Simulation summary

monoclinic ordered GeBr0.5Cl1.5 (C2/m) / r2SCAN+rVV10 shifted to the HSE06 gap / onset of direct absorption at 1 per μm 3.69 eV / calculated onset above band gap 0.26 eV / onset of direct absorption at 10 per μm 4.46 eV / direct absorption at 589 nm 0.00 per μm / efficiency of an ideal solar cell 0.5 μm thick by direct absorption 0.6 %
CsPbBiCl6 (P312) / r2SCAN shifted to the HSE06 gap + SOC / onset of direct absorption at 1 per μm 3.67 eV / calculated onset above band gap 0.12 eV / onset of direct absorption at 10 per μm 3.85 eV / direct absorption at 589 nm 0.00 per μm / efficiency of an ideal solar cell 0.5 μm thick by direct absorption 0.7 %
Mg2As2O5 (P-1) / r2SCAN shifted to the HSE06 gap / onset of direct absorption at 1 per μm 4.42 eV / calculated onset above band gap 0.22 eV / onset of direct absorption at 10 per μm 5.07 eV / direct absorption at 589 nm 0.00 per μm / efficiency of an ideal solar cell 0.5 μm thick by direct absorption 0.0 %
rhombohedral bismuth gallium oxide (BiGaO3) (R3c) / r2SCAN shifted to the HSE06 gap / onset of direct absorption at 1 per μm 4.47 eV / calculated onset above band gap 0.16 eV / onset of direct absorption at 10 per μm 4.61 eV / direct absorption at 589 nm 0.00 per μm / efficiency of an ideal solar cell 0.5 μm thick by direct absorption 0.0 %
RaCuSi2O6 (I4/mmm) / r2SCAN shifted to the HSE06 gap / onset of direct absorption at 1 per μm 4.30 eV / calculated onset above band gap 0.03 eV / onset of direct absorption at 10 per μm 4.30 eV / direct absorption at 589 nm 0.00 per μm / efficiency of an ideal solar cell 0.5 μm thick by direct absorption 0.0 %
tetragonal lutetium oxide iodide (P4/nmm) / r2SCAN shifted to the HSE06 gap + SOC / onset of direct absorption at 1 per μm 4.60 eV / calculated onset above band gap 0.61 eV / onset of direct absorption at 10 per μm 5.11 eV / direct absorption at 589 nm 0.00 per μm / efficiency of an ideal solar cell 0.5 μm thick by direct absorption 0.0 %
orthorhombic Cs1 Ho1 S4 Si1 (P212121) / r2SCAN+rVV10 shifted to the HSE06 gap (remark: 4f levels left out) / onset of direct absorption at 1 per μm 4.20 eV / calculated onset above band gap 0.25 eV / onset of direct absorption at 10 per μm 4.57 eV / direct absorption at 589 nm 0.00 per μm / efficiency of an ideal solar cell 0.5 μm thick by direct absorption 0.0 %
monoclinic rubidium copper indium chloride (RbCuInCl6) (C2) / r2SCAN+rVV10 shifted to the HSE06 gap / onset of direct absorption at 1 per μm 3.15 eV / calculated onset above band gap 0.22 eV / onset of direct absorption at 10 per μm 4.09 eV / direct absorption at 589 nm 0.00 per μm / efficiency of an ideal solar cell 0.5 μm thick by direct absorption 1.1 %